Simulation summary

formula & symmetry & functional & remark & computed bandgap energy [eV] & experiment \\
\hline
Cs$_4$VSe$_4$ & P4$_2$/nmc & DFT-HSE06 & - & 1.8 & - \\
Mg2InO(OH)3 & P21/m & HSEsol & - & 0.0 & - \\
La$_4$Te$_3$I$_2$ & P$\bar{3}$m1 & vdW-DF-cx & - & 0.0 & - \\
AlSn$_2$NbO$_6$ & R3 & TASK & - & 2.6 & - \\
Ho$_2$HfO$_2$N$_2$ & Pbam & DFT-HSE06 & 4f levels left out & 1.9 & - \\
orthorhombic zinc silicon nitride & Pna2$_1$ & GW (G₀W₀@r2SCAN) & - & 5.2 & - \\
CsPbSb & P6$_3$mc & DFT-HSE06 & - & 0.7 & - \\
KGe$_2$Si$_5$Sb & R3m & r2SCAN+rVV10 & - & 0.0 & - \\
Cu2BeSiSe4 & Pmn21 & DFT-HSE06 & - & 1.9 & - \\
Ca$_2$SnO$_4$ (dicalcium stannate) & P$\bar{6}$2m & DFT-HSE06 & - & 4.4 & Ca2SnO4 (Pbam): band gap 5.05 eV \\
Cs$_2$KSb & P6$_3$/mmc & HSE06+D3 & - & 0.9 & - \\
Sr$_2$CeO$_4$ (distrontium cerium oxide) & Pbca & DFT-HSE06 & - & 4.2 & - \\
CsAuSiTe3 & P213 & DFT-HSE06 & - & 1.8 & - \\
Cu$_2$ZrTe$_3$ & C2/m & DFT-HSE06 & - & 0.3 & - \\
Rb$_2$TeS$_2$ & Cmc2$_1$ & DD-RSH-CAM with spin-orbit coupling & - & 2.5 & - \\
AgMg$_2$InS$_4$ & Cmmm & DFT-HSE06 & - & 0.7 & - \\